We ran r2SCAN on Sc2Ni3Si in P63/mmc and found that its excess of occupied over unoccupied states in the immediate vicinity of E$_{F}$ is 4 % and its min(DOS just below E$_{F}$, DOS just above E$_{F}$) is 0.53 per eV per atom.
When TiV2Ni7 in C2/m is calculated with r2SCAN, the excess of occupied over unoccupied states in the immediate vicinity of E$_{F}$ is -12 % and the min(DOS just below E$_{F}$, DOS just above E$_{F}$) is 0.48 per eV per atom.
We ran r2SCAN on tetragonal PaOs$_{4}$B$_{4}$ in #86 and found that its excess of occupied over unoccupied states in the immediate vicinity of E$_{F}$ is -47 % and its min(DOS just below E$_{F}$, DOS just above E$_{F}$) is 0.25 per eV per atom.
We ran r2SCAN on tetragonal ThRu$_{2}$Si$_{2}$ in #139 and found that its excess of occupied over unoccupied states in the immediate vicinity of E$_{F}$ is 15 % and its min(DOS just below E$_{F}$, DOS just above E$_{F}$) is 0.37 per eV per atom.
When tetragonal CaOsBH in #129 is calculated with r2SCAN, the excess of occupied over unoccupied states in the immediate vicinity of E$_{F}$ is -6 % and the min(DOS just below E$_{F}$, DOS just above E$_{F}$) is 0.29 per eV per atom.
When orthorhombic ScNiSi in #62 is calculated with r2SCAN, the excess of occupied over unoccupied states in the immediate vicinity of E$_{F}$ is 16 % and the min(DOS just below E$_{F}$, DOS just above E$_{F}$) is 0.37 per eV per atom.
When tetragonal KRu$_{2}$As$_{2}$ in #139 is calculated with r2SCAN, the excess of occupied over unoccupied states in the immediate vicinity of E$_{F}$ is 23 % and the min(DOS just below E$_{F}$, DOS just above E$_{F}$) is 0.44 per eV per atom.